Simulation summary

Task: estimate the r²SCAN result for F on C's site next to a vacancy of Si in 4H-SiC (P63mc) (4H polytype, charge -1, on the Si site with 4 C at 1.88 to 1.89 Å and the C site with 4 Si at 1.88 to 1.90 Å).
Answer: Bader charge of one Si atom 3.3 Å from the defect center 2.74 e, avg. Bader charge (2 C sites, 3.8 Å from defect center) -2.73 e, Bader charge of one Si atom 3.9 Å from the defect center 2.74 e and avg. Bader charge (2 Si sites, 4.0 Å from defect center) 2.75 e

Q: What does r²SCAN on r²SCAN+rVV10 geometries give for a surface Si atom (bonded to 3 O, and to F of the adsorbate; 1.2 Å below the adsorbate-free surface's top heavy atom; one of 2 alike) beside reacted NF3 (split into FNO (with O from the slab, with no bond to the surface) and 2 × F (on Si)) on a-SiO2 with OH coverage of 4.1 nm⁻² (coverage = 0.69/nm2) (remark: one small patch, and a learned potential made the glass; the surface is metastable, as it has a lower form; other products may be lower)?
A: The ground-state QTAIM charge of Si is 3.25 e, the Bader charge of Si with the core hole (hole charge included) is 3.55 e and the spread of initial-state Si 2p3/2 binding-energy shifts over like sites (maximum minus minimum) is 0.20 eV.

Task: estimate the r²SCAN on r²SCAN+rVV10 geometries result for a surface Si atom (bonded to 3 N, and to Cl of the adsorbate; 0.4 Å above the adsorbate-free surface's top heavy atom; Si-N 1.68 to 1.74 Å, Si-adsorbate Cl 2.21 Å) beside reacted HfCl4 (split into Cl2Hf (on N and Si) and 2 × Cl (on Si)) on bare (10-10) face of beta-Si3N4 (coverage = 0.76/nm2) (remark: other products may be lower).
Answer: ground-state QTAIM charge of Si 3.02 e and Bader charge of Si with the core hole (hole charge included) 2.83 e

Task: estimate the r²SCAN on r²SCAN+rVV10 geometries result for a surface Si atom (bonded to Si and 2 Ge, and to Cl of the adsorbate; 0.4 Å below the adsorbate-free surface's top heavy atom) beside reacted MoO2Cl2 (split into ClMoO2 (on Ge and Si) and Cl (on Si)) on buckled-dimer Si0.5Ge0.5(100)p(2×2) surface without adsorbates (coverage = 0.82/nm2) (remark: one random arrangement of the alloy; other products may be lower).
Answer: ground-state QTAIM charge of Si 0.85 e and Bader charge of Si with the core hole (hole charge included) -0.15 e

Task: estimate the r²SCAN on r²SCAN+rVV10 geometries result for a Si atom (in SiH2; bonded to 2 H, and to 2 O of the surface) of reacted SiH2I2 (split into SiH2 (on O), I (on Zn) and I (on In)) on a-InGaZnO4 with OH coverage of 6.9 nm⁻² (coverage = 0.86/nm2) (remark: one small patch, and a learned potential made the glass; the surface is metastable, as it has a lower form; other products may be lower).
Answer: ground-state QTAIM charge of Si 2.92 e, Bader charge of Si with the core hole (hole charge included) 2.54 e and Bader electrons gained by the adsorbate upon core-hole creation (overestimates the charge transfer) 0.39

Task: estimate the r²SCAN on r²SCAN+rVV10 geometries result for a Si atom (in ClH2Si; bonded to 2 H and Cl, and to Si of the surface) of reacted SiH2Cl2 (split into ClH2Si (on Si) and Cl (on Si)) on bare Si(100), with buckled dimers (p(2×2)) (coverage 0.85 per nm²) (remark: other products may be lower).
Answer: ground-state QTAIM charge of Si 1.92 e, Bader charge of Si with the core hole (hole charge included) 0.98 e and Bader electrons gained by the adsorbate upon core-hole creation (overestimates the charge transfer) 0.79

Q: What does r²SCAN on r²SCAN+rVV10 geometries give for a Si atom (in C3H9Si; bonded to 3 C, and to 3 Mo of the surface) of reacted SiMe3Cl (split into C3H9Si (on Mo) and Cl (on Mo)) on pristine molybdenum (110) substrate (coverage = 0.89/nm2) (remark: other products may be lower)?
A: The ground-state QTAIM charge of Si is 1.74 e, the Bader charge of Si with the core hole (hole charge included) is 0.90 e and the Bader electrons gained by the adsorbate upon core-hole creation (overestimates the charge transfer) is 0.88.

Task: estimate the r²SCAN on r²SCAN+rVV10 geometries result for a surface Si atom (bonded to 3 Co and 3 Si, and to O of the adsorbate; 0.2 Å below the adsorbate-free surface's top heavy atom) beside intact adsorbed CF3COOH on bare CoSi2(111), ending in a Si-Co-Si trilayer (coverage 0.91 per nm²) (remark: at best metastable, as a reacted form is lower).
Answer: ground-state QTAIM charge of Si 0.77 e and Bader charge of Si with the core hole (hole charge included) -0.04 e